Simulation summary

otherwise clean Ge (001)-2×1 surface with −1.5% in-plane lattice strain, reaction SiH2* → SiH* + H* (decomposition of an adsorbed fragment; the group's H moves to a surface Ge atom that is two bonds from its site) bridging the two atoms of one dimer (Ge and Ge), surface supercell of 2.48 nm² by HSE06-D3(BJ)//r²SCAN+rVV10 (remark: r2SCAN+rVV10 missed its lab check on barriers) → forward activation energy 1.45 eV, reverse activation barrier Ea(rev) 1.12 eV
gas-phase dissociation ZnMe(NiPr2) → ZnMe + NiPr2 by ωB97M-V//ωB97X-D3(BJ) (remark: not checked against measurements) → ΔE_diss(0 K) 3.11 eV
Al-terminated Al₃Ti(110) with an adlayer of H atoms, A = 1.4 nm² by rev-vdW-DF2 → work function of the adsorbate-covered surface at 15.0 per nm² 4.16 eV, mean net charge per adsorbate from Bader analysis, coverage 15.0 per nm² -0.78 e, work function of the adsorbate-covered surface at 17.1 per nm² 4.11 eV, mean net charge per adsorbate from Bader analysis, coverage 17.1 per nm² -0.78 e, work function of the adsorbate-covered surface at 21.4 per nm² 4.34 eV, mean net charge per adsorbate from Bader analysis, coverage 21.4 per nm² -0.78 e
3C-silicon carbide, substitutional Au on the C site, 1×10²⁰ cm⁻³ of defects in the +3 charge state, neglecting phonon-carrier scattering by HSE06 (partly with r²SCAN force constants) + T-matrix and Boltzmann transport (remark: the same calculation in r2SCAN missed its lab check on dopants that give free carriers; from a small supercell, whose images affect the defect strongly) → lattice thermal conductivity at 300 K with defect scattering from the mass difference only 167 W m⁻¹ K⁻¹
a 5-atom Mo cluster on TiN(111), with a full layer of O in the places of the next N, and H on one O in three, unreacted with the surface by r²SCAN+rVV10 (remark: this method missed its lab check; rests on an intact structure that is metastable against reacting with the surface; an idealized termination) → energy of the heaped or upright form less the flat-lying form -1.18 eV
reaction 3 RhCp(CO)2(g) + 4 SiH3N(CH3)2(g) → Rh3Si4(s) + 3 CpH(g) + 4 CH3NCH2(g) + 6 CO(g) + 13/2 H2(g) by r²SCAN+rVV10//rev-vdW-DF2 (remark: this method missed its lab check, putting depositions too far uphill) → E_elec(products) − E_elec(reactants) 5.04 eV, thermodynamic driving force as ΔG of reaction at 200 °C, each gas at 1 bar -3.68 eV, thermodynamic driving force as ΔG of reaction at 300 °C, each gas at 1 bar -5.27 eV, thermodynamic driving force as ΔG of reaction at 400 °C, each gas at 1 bar -6.86 eV
Al substituting for Co at the coincidence interface of Si-terminated CoSi2(111) with Ti(0001), solute coverage 1 atom per 0.86 nm², 7:12 coincidence cell, 10.9° rotation, Ti strained -2.2% and -2.2% by DFT-r2SCAN (remark: not checked against measurements; an idealized interface, with no sites tried inside the Ti; the partner has distorted; the fracture surfaces are metastable; the host has moments that may be an artifact; the interface was relaxed in a higher electronic state; the conductor would break within itself first) → surface segregation energy of a substitutional solute from bulk CoSi₂ onto the CoSi₂ fracture surface (< 0 when bound) -1.79 eV
gas-phase ion-pair formation e⁻ + ZrCl4(NMe3) → ZrCl4⁻ + NMe3⁺ + e⁻ by ωB97M-V//ωB97X-D3(BJ) (remark: not checked against measurements) → thermodynamic energy threshold E_thr at 0 K 7.09 eV
initially bare Pd(111), after adsorbing 7.6 H per nm², 0.79 nm² cell by r²SCAN+rVV10 (remark: from a provisional projection; its electronic state is in doubt; r2SCAN+rVV10's magnetism here may be an artefact) → back-bond strength as mean ICOHP before modification, Pd–Pd bonds that stay intact at surface Pd bonding to 1 added H -0.91 eV, mean ICOHP of the intact Pd–Pd back bonds after modification, for surface Pd bonded to 1 added H -0.85 eV
polar orthorhombic Hf₀.₅Zr₀.₅O₂ (space group 29) with a cation-site Ce fraction of 9.38%, no applied stress, Zr₁₅Hf₁₄Ce₃O₆₄ quasirandom supercell (one configuration), homogeneous reversal via polar-spacer layer interchange by DFT (LDA) (remark: not checked against measurements) → energy of the switched state relative to the initial state, with the dopant sites unchanged 0.1 meV per formula unit, Ps along c (ΔP/2) 51.6 μC/cm2
polar orthorhombic Hf₀.₅Zr₀.₅O₂ (space group 29) with a cation-site Sn fraction of 12.5%, no applied stress, Hf₁₄Zr₁₄Sn₄O₆₄ quasirandom supercell (one configuration), homogeneous reversal via polar-spacer layer interchange by DFT-PBEsol (remark: the same calculation in r2SCAN+rVV10 missed its lab check; real films switch at far lower fields) → intrinsic Ec from the steepest slope of the path (forward) 10.6 MV/cm, theoretical intrinsic coercivity from the steepest slope of the polarization-reversal path, backward 10.5 MV/cm
gas-phase protolysis RuCp2 + N2H4 → Ru(NH2NH)Cp + CpH by r²SCAN-D4//ωB97X-D3(BJ) (remark: the same calculation in ωB97M-V missed its lab check on activation energies; the saddle lies below the separated products; part of the path wasn't followed, so the barrier may be higher) → enthalpy of the singlet transition state relative to the separated reactants at 298 K 154.5 kJ mol⁻¹
CHOH* dissociation into CH* and OH* on the Al/Co-terminated CoAl(110) surface by optB88-vdW//rev-vdW-DF2 (remark: the same calculation in rev-vdW-DF2 missed its lab check) → intrinsic activation energy of the surface step, from the adsorbed reactant 0.01 eV
amorphous multicomponent oxide with In, Ga and Zn cations in a mole ratio of 3:2:1, In atom (neighbours O at 2.16, 2.24, 2.24, 2.24, 2.26 and 2.40 Å; H at 1.86 Å; nearest metal In at 3.06 Å; 1.86 Å from the defect) at interstitial H (charge -1; as H on metal; nearest metals In at 1.9 Å, In at 1.9 Å, Zn at 2.7 Å, In at 3.2 Å and In at 3.3 Å) by LAK ΔSCF on r²SCAN geometries (remark: not checked against measurements; a learned potential made the glass; usually not the lowest form at this charge; without the cell's charged background, about 0.2 eV higher per unit of positive charge) → ΔBE(In 3d) relative to the In mean in the defect-free film -0.28 eV
free pair of neutral osmium and lead atoms, lowest state identified, spin-unrestricted SCF by scalar-relativistic r²SCAN → expectation value of S² at a separation of 1 Å 0.00, expectation value of S² at a separation of 1.1 Å 0.00, expectation value of S² at a separation of 1.2 Å 0.00, expectation value of S² at a separation of 1.3 Å 0.00, expectation value of S² at a separation of 1.4 Å 0.00, expectation value of S² at a separation of 1.5 Å 0.00
free pair of neutral scandium and silver atoms, positive sign corresponds to δ+ on Ag, lowest electronic state obtained by scalar-relativistic r²SCAN → μ(R = 0.6 Å) -4.10 D, μ(R = 0.7 Å) -3.07 D, μ(R = 0.8 Å) -3.13 D, μ(R = 0.9 Å) -3.76 D, μ(R = 1 Å) -4.47 D, μ(R = 1.1 Å) -5.00 D
bare tungsten(110), reaction PhPO3H2 → C6H6O3P* + H* (by O-H scission; PhPO3H2 = phenylphosphonic acid), supercell area of 1.13 nm² by optB88-vdW//r²SCAN+rVV10 (remark: not checked against measurements) → reaction energy from the separated reactants to the adsorbed products, with the surface annealed -5.31 eV
a shorted capacitor of polar (Pca21) Hf0.5Zr0.5O2 (001) between VO2-ended SrVO3(001) electrodes, 8 cation planes thick, ordered alloy, cubic perovskite SrVO3 strained to fit the film, abrupt single-domain model, polarization counted from cubic fluorite, at the interface that the polarization points away from by r²SCAN+rVV10 (remark: not checked against measurements; the electrode is strained by up to 6.8%; an electrode reconstructed) → d(outermost film cations–first electrode plane) 2.62 Å, vertical buckling in the electrode's terminating layer at the interface 0.96 Å, total Bader charge in the interface-side half of the electrode slab 0.27 e/nm², mean O Bader charge (outermost O sites of the film) -1.14 e, signed distance from the film's outermost cation plane to its outermost oxygen atom (outward positive) 1.03 Å
tetragonal dimolybdenum nitride [I4₁/amd], random distribution of Al on the Mo sublattice, 3.1 defects per 100 lattice sites, i.e. 5% of the Mo sublattice by r²SCAN on PBEsol geometries (remark: the perfect host distorts too; even the perfect host changes shape in PBEsol, so it may not keep this structure) → N(EF) 0.54 states/(eV atom)
WZ Al₀.₇₅Sc₀.₂₅N(0001) between Ti-terminated TiB₂(0001) plates with no voltage across them, 8 cation monolayers, alloy ordered with zigzag chains of the minor cation, misfit taken up by straining the AlB₂-type TiB₂, atomically abrupt interfaces, no domain walls by r²SCAN+rVV10 (remark: not checked against measurements; the electrode is strained by up to 6.8%) → out-of-plane zero-field polarization of the structure at the film center, relative to the layered hexagonal phase 119.4 μC/cm2, electric displacement field at the center of the film 120.7 μC/cm2, out-of-plane strain at the film center relative to bulk with the same in-plane lattice parameters 0.2 %
free pair of neutral copper and cadmium atoms, zero of energy at infinitely separated atoms, lowest electronic state obtained by scalar-relativistic LDA (remark: not checked against measurements) → interaction energy at a separation of 2.2 Å -0.841 eV, interaction energy at a separation of 2.4 Å -1.058 eV
the gas-phase dissociative electron attachment e⁻ + TeO2 → TeO⁻ + O by PBE0-D3(BJ)//ωB97X-D3(BJ) (remark: not checked against measurements) → thermodynamic energy threshold E_thr at 0 K 1.82 eV
amorphous InGaZnO₄, O atom (of those within 4 Å) whose 1s level changes most at an O vacancy holding two H (charge 0) by LAK on r²SCAN geometries (remark: such values missed their lab check; a learned potential made the glass; some sites aren't minima in HSE06; some sites include a lasting rearrangement of the glass) → average absolute ¹⁷O quadrupole coupling constant C_Q for 15 sites 3.73 MHz, smallest absolute ¹⁷O quadrupole coupling constant C_Q among 15 sites 1.50 MHz, maximum magnitude of the ¹⁷O quadrupolar coupling constant C_Q over 15 sites 4.93 MHz, 1σ dispersion in the magnitude of C_Q (e²qQ/h) for ¹⁷O over 15 sites 1.04 MHz
amorphous HfO₂ on an amorphous SiO₂ substrate, O atom (bonded to 3 Hf at 2.00 to 2.65 Å; 3.8 Å from the defect's centre; 4.2 Å into the amorphous HfO2 from the interface) at a regular Hf atom (as a self-trapping site) (charge -2; 2.0 Å into the amorphous HfO2 from the interface) in a stack by r²SCAN ΔSCF on HSE06 geometries (remark: atoms' shifts narrowly missed their lab check; one small model of the interface; includes a wider rearrangement of the stack) → O 1s binding energy shift relative to the average inside the defect-free amorphous HfO₂ -1.19 eV